Calculated properties

crystal	space group	system	theory	result
cubic NaSrAlWO6	F-43m	-	r2SCAN+rVV10	magnetic moment 0.0 μB/atom
inverse perovskite lithium strontium hydride	Pm-3m	-	G0W0@r2SCAN (with r2SCAN's spin-orbit coupling added)	calculated minimum direct band gap (G0W0+SOC) 5.13 eV; calculated minimum direct gap minus fundamental gap from G0W0 with spin-orbit coupling 1.19 eV
hexagonal CaZnSi	P6_3/mmc	-	r2SCAN+rVV10	magnetic moment 0.0 μB/atom
Na2CuAs	Cmcm	-	r2SCAN+rVV10	frequency of the lowest Γ-point optical mode 99 cm-1; highest Γ-point phonon frequency including LO–TO splitting 309 cm-1
orthorhombic Ge(NH2)2	Cmc2_1	-	perturbation theory for the dielectric response (r2SCAN)	high-frequency dielectric constant ε_∞ used in the polaron model 5.54
NaBr2(ClO2)	C2	gap: HSE06, wavelength: 589, thickness: 500	r2SCAN with independent particles and HSE06's gap	ion-clamped dielectric constant within the independent-particle approximation (IPA) 3.43
orthorhombic Ca2HgAs2	Cmc2_1	-	r2SCAN+rVV10	calculated Kane parameter E_p for the transition across the lowest direct bandgap 1.25 eV
rhombohedral Hg2HfF6	R3m	-	r2SCAN	crystallographic density D_x 5.98 g cm⁻³; signed distance to the hull of all other phases (positive above) 139 meV/atom; E_coh 4.12 eV/atom
rhombohedral CsYTe2	R-3m	-	r2SCAN	clamped-ion permittivity ε_∞ computed with the r2SCAN functional 5.81
triclinic ordered GaSn0.5Si0.5S3	P1	-	r2SCAN+rVV10	formation energy per atom -0.7 eV/atom
hexagonal NbSbHS2	P-6m2	-	r2SCAN, for the best-conducting or the mean polarisation	first plasmon energy E_p (best-conducting or mean polarisation) 1.72 eV
tetragonal CaTl5PbH	P4/nmm	-	r2SCAN+rVV10	free-carrier plasma frequency along the direction where it is highest 5.81 eV; largest minus smallest principal plasma frequency 5.18 eV